Computed values

SrMgCdN2 (I4mm) by PBEsol -> density of states within about 0.2 eV of the Fermi energy 0.061 states/eV per atom